Computed values

Sr2MgSb2 (#36), -0.8% strain applied along the [001] axis
functional: PBEsol
energy difference ΔE with respect to the unstrained lattice: 0.144 meV atom⁻¹
uniaxial normal stress (compression negative): -0.175 GPa

RhPt2Si (#12)
functional: PBEsol
density of electronic states g(E) within roughly 0.2 eV on either side of the Fermi level: 0.742 states/eV per atom
shear modulus (VRH average): 76.21 GPa
polycrystalline Young's modulus (Hill): 207.3 GPa
Poisson's ratio νH in the Hill approximation: 0.360
polycrystalline longitudinal sound velocity: 4.758 km/s
polycrystalline shear wave velocity: 2.223 km/s

TiIrRhCu (F-43m)
functional: r2SCAN+SOC
heat of formation: -0.54 eV per atom

Cd2ZnSTe2 (Imm2)
functional: r2SCAN
lowest Γ-point phonon frequency excluding acoustic modes (imaginary reported as negative): 33.63 cm^-1
mean phonon thermal conductivity κph at a temperature of 300 K: 3.664 W/m-K
direction-averaged lattice contribution to the thermal conductivity at 300 K with every element isotopically pure: 3.724 W/m-K

Mn2OsSn (F-43m)
functional: PBEsol
remark: doubtful
density of electronic states g(E) within roughly 0.2 eV on either side of the Fermi level: 0.515 states/eV per atom
⟨vF⟩: 2.261 10⁵ m/s
spin polarization near the Fermi level: 89.27 %
shear modulus (VRH average): 92.35 GPa
polycrystalline Young's modulus (Hill): 240.3 GPa
single-crystal elastic constant C11: 274.8 GPa

ordered CaSnAs0.5P0.5 (#99)
functional: PET-MAD-S 1.6 (machine-learned potential)
lowest Γ-point phonon frequency excluding acoustic modes (imaginary reported as negative): 37.65 cm^-1

NaLaTe2 (#166)
functional: PBEsol
static dielectric constant κ: 15.3

AgScSnO4 (I-4)
functional: WC
heat of formation: -1.73 eV per atom

ordered Hf0.5Zr0.5CoAs (#115)
functional: r2SCAN
lowest Γ-point phonon frequency excluding acoustic modes (imaginary reported as negative): 123.1 cm^-1

ZrAuGe2 (#129)
functional: HSE06
heat of formation: -0.46 eV per atom

SrMgAgSn2 (#119), +3% strain applied along the [001] axis
functional: HSE03
lowest Γ-point phonon frequency excluding acoustic modes (imaginary reported as negative): 47.27 cm^-1

ordered GaAs0.5Sb0.5 (#115), +2.25% equibiaxial strain in (001), other strain components zero
functional: PBEsol
energy difference ΔE with respect to the unstrained lattice: 9.752 meV atom⁻¹
mean in-plane stress σ∥ (positive = tensile): 2.714 GPa

B2PSb (I-42d)
functional: r2SCAN
incompressibility: 135 GPa

beta-PbO (Pbcm)
functional: rVV10
heat of formation: -1.23 eV per atom
experiment: formation enthalpy -217.8 kJ/mol (298.15 K, yellow form)

MoPt (P-6m2)
functional: optPBE-vdW
basal-plane ρλ: 6.489 10⁻¹⁶ Ω m²
ρλ product along [001]: 6.553 10⁻¹⁶ Ω m²

Zr2SSe2Te (P3m1)
functional: HSE06+D3(BJ)
heat of formation: -1.49 eV per atom